With optB86b-vdW on r²SCAN geometries, we obtain for vacancy-assisted molybdenum migration in Al (aluminium) (#225) (on the Al sublattice, in a pair with one Al vacancy) (remark: not checked against measurements) a migration barrier (in all three dimensions) of 2.16 eV, a top of the highest hop in which the guest moves (above the lowest guest-vacancy pair) of 2.16 eV and a solute-vacancy binding energy (positive if they attract) of -0.05 eV.

Calculations on the reaction Al(CH3)2Cl* → Al(CH3)2* + Cl* on Rh(100) with optB88-vdW//rev-vdW-DF2 (remark: this method puts whole depositions too far uphill) yield a reaction energy (each species adsorbed separately) of -0.18 eV.

With r²SCAN on HSE06 geometries, we obtain for the K_Ga defect in monoclinic gallium sesquioxide (charge +2, spin 2, on the Ga site with 4 O at a mean 1.84 Å, about C1 symmetry, nucleus: O with 2 Ga at 1.87 to 1.96 Å and 1 K at 2.36 Å, 3.69 Å from the atom with the most spin) (remark: a lower, rearranged state exists; the ground state is unsure; in a test radical the isotropic part was over 25% off the all-electron value) an isotropic ¹⁷O hyperfine coupling a of -25.4 MHz and an axial ¹⁷O hyperfine coupling b (A∥ = a + 2b) of -28.3 MHz.

Calculations on I trapped at a vacancy of Ni in Ni2Al3 (P-3m1) (I next to 4 Ni and 5 Al, one Al atom moved from its own site to a site of Ni) with RPBE on rescaled r²SCAN geometries (remark: not checked against measurements; the lowest interstitial has a host atom off its site, which may take a high barrier to reach; in the undisturbed crystal it would dissolve less, bind to vacancies much more strongly and perhaps move faster) yield a binding energy of interstitial I to the vacancy (positive if they attract, without zero-point energy) of 1.24 eV and a binding energy of interstitial I to the vacancy (positive if they attract, with zero-point energy from r2SCAN) of 1.24 eV.